t-phase ZrO2 (P42/nmc) with 3.12% Mg (cation-site basis) and 1.56% compensating O vacancies (O-site basis), clamped to the polar phase's (001) plane at -2% biaxial strain, in its own lowest orientation, one quasi-random Zr31MgO63 cell | r2SCAN+rVV10 | effective number of nearest neighbors of Mg: 5.5 | average first-shell bond length of Mg: 2.106 angstrom | effective number of nearest neighbors of Zr: 6.9 | average first-shell bond length of Zr: 2.149 angstrom | effective number of nearest neighbors of O: 3.5 | average first-shell bond length of O: 2.148 angstrom
antipolar Pbca-HfO2 with 3.12% of the host cations replaced by magnesium and 1.56% of the oxygen sites left vacant to compensate, clamped to the polar phase's (001) plane at +1% biaxial strain, in its own lowest orientation, one quasi-random Hf31MgO63 cell | r2SCAN+rVV10 | effective number of nearest neighbors of Mg: 5.9 | average first-shell bond length of Mg: 2.136 angstrom | effective number of nearest neighbors of Hf: 6.8 | average first-shell bond length of Hf: 2.135 angstrom | effective number of nearest neighbors of O: 3.4 | average first-shell bond length of O: 2.133 angstrom
vacancy-compensated Mg-doped Pca2₁ Hf0.5Zr0.5O2, Mg on 3.12% of cation sites and vacancies on 1.56% of O sites, clamped to the polar phase's (001) plane at -3% biaxial strain, in its own lowest orientation, one quasi-random Zr16Hf15MgO63 cell | r2SCAN+rVV10 | effective number of nearest neighbors of Mg: 5.5 | average first-shell bond length of Mg: 2.099 angstrom | effective number of nearest neighbors of Hf: 6.7 | average first-shell bond length of Hf: 2.119 angstrom | effective number of nearest neighbors of Zr: 6.7 | average first-shell bond length of Zr: 2.133 angstrom